Simulation summary

[DFT-HSE06] CsK2CdF5 (Immm), (010) slab, 9.6 Å thick film: CBM depth below vacuum = 2.7 eV
[DFT (LDA)] Mg2CdS2Se (Cmc2_1), (100) slab, 12.3 Å thick film: CBM depth below vacuum = 3.9 eV
[WC] Rb4GaI5 (I4), (100) slab, 16.9 Å thick film: CBM depth below vacuum = 1.7 eV
[DFT-r2SCAN] Cs2CuMnCl6 (I4/mmm), (100) slab, 3.6 Å thick film: CBM depth below vacuum = 5.0 eV
[DFT-r2SCAN] Ba3MgGe2 (Ibam), (010) slab, 7.7 Å thick film: CBM depth below vacuum = 1.6 eV
[HSE06+D3(BJ)] SnTeS4 (Pmn21), sheet, 4 layers: CBM depth below vacuum = 4.9 eV
[DFT-r2SCAN] Al2GaB3N6 (P31m), (10-10) slab, 4.3 Å thick film: CBM depth below vacuum = 2.8 eV
[r2SCAN+rVV10] SnZrO3 (R-3), isolated sheet, 2 monolayers: CBM depth below vacuum = 2.6 eV
[DFT-r2SCAN] cesium calcium bromide (Cmcm), (100) slab, 8.6 Å thick film: CBM depth below vacuum = 1.9 eV
[r2SCAN+rVV10] RbK3Na2As2 (P3m1), (11-20) slab, 10.6 Å thick film: CBM depth below vacuum = 2.4 eV
[DFT (LDA)] K2CuCoH6, (11-20)-oriented film, thickness ≈ 11 Å, indices referred to the ordered cell: CBM depth below vacuum = 2.3 eV
[r2SCAN+rVV10] LiO (Pnma), (001) surface, 15.4 Å film: CBM depth below vacuum = 2.1 eV
[OFR2] diphosphorus trisulfide (Pmn2_1), isolated sheet, layer count 1: CBM depth below vacuum = 3.4 eV
[GAM] copper germanate, neutral vacant germanium site (VGe) in a sheet, 30-atom supercell (remark: not the ground state; doubtful): CBM depth below vacuum = 6.7 eV
[DFT-HSE06] calcium iodide, iodine-site selenium (SeI) in a sheet, sublattice concentration 1/24 (remark: doubtful): CBM depth below vacuum = 5.5 eV
[HISS] BiSF (P6_3mc), (11-20) slab, 8.1 Å thick film: CBM depth below vacuum = 3.3 eV
[DFT-HSE06] RaWF6 (R-3m), (11-20) slab, 3.8 Å thick film (remark: doubtful): CBM depth below vacuum = 2.9 eV
[DFT-r2SCAN] Hg3Se2Te (Cc), (010) surface, 20.0 Å film: CBM depth below vacuum = 5.1 eV
[WC] CsCNSe (Pnma), (010) slab, 15.9 Å thick film: CBM depth below vacuum = 1.1 eV
[DFT-PBEsol] MgSbSe2Br (C2/m), (010) surface, 7.9 Å film: CBM depth below vacuum = 4.0 eV
[r2SCAN+rVV10] Ba2Nb2O7 (C2/m), (110) slab, 18.6 Å thick film: CBM depth below vacuum = 1.8 eV
[r2SCAN+D3(BJ)] HfZr2S6 (R-3), sheet, 2 layers: CBM depth below vacuum = 5.3 eV
[GAM] GaTeSiAs (P3m1), isolated sheet, 4 monolayers (remark: doubtful): CBM depth below vacuum = 4.9 eV
[vdW-DF-cx] PbClI (P3m1), isolated sheet, 4 monolayers (remark: doubtful): CBM depth below vacuum = 3.5 eV
[DFT-PBEsol] LiBa2CuP2 (P-6m2), (11-20) slab, 6.4 Å thick film: CBM depth below vacuum = 2.6 eV
[DFT-HSE06] CoTeI (C2/m), isolated sheet, layer count 1: CBM depth below vacuum = 3.9 eV
[vdW-DF3-opt2] Sc5AlN6 (Cmmm), (010) slab, 6.6 Å thick film: CBM depth below vacuum = 3.0 eV
[DFT-PBEsol] Ba4SiCl4 (C2/m), (001) slab, 9.7 Å thick film: CBM depth below vacuum = 2.4 eV
[SCAN+rVV10] IrAsTe (P2_1/c), (001) slab, 12.4 Å thick film: CBM depth below vacuum = 4.7 eV
[DFT (LDA)] PtNiS4 (P2/m), isolated sheet, 2 monolayers: CBM depth below vacuum = 5.7 eV
[DFT-PBEsol] NbCoGe (F-43m), (110) surface, 10.0 Å film: CBM depth below vacuum = 4.3 eV
[DFT-r2SCAN] Y2NiF8 (C2/m), (001) slab, 8.6 Å thick film: CBM depth below vacuum = 2.6 eV